Calculated properties

r²SCAN+rVV10 run on ZnO in the NaCl (B1) structure containing 25% cadmium on the metal sites, cell and ions relaxed to zero stress, single Zn₃₆Cd₁₂O₄₈ SQS cell (remark: this method missed its lab check) finished: energy relative to the wurtzite phase = 111.3 meV per formula unit
r²SCAN + T-matrix and Boltzmann transport run on cubic boron phosphide, point defect Mo(B), N_defect = 1e20 cm^-3, charge state -1, free-carrier scattering omitted (remark: this method missed its lab check on dopants that give free carriers) finished: lattice thermal conductivity at 300 K (free paths limited by boundaries to 20 nm) = 25.4 W/(m K), lattice thermal conductivity at 300 K (free paths limited by boundaries to 100 nm) = 52.7 W/(m K), lattice thermal conductivity at 300 K (free paths limited by boundaries to 1000 nm) = 81.7 W/(m K)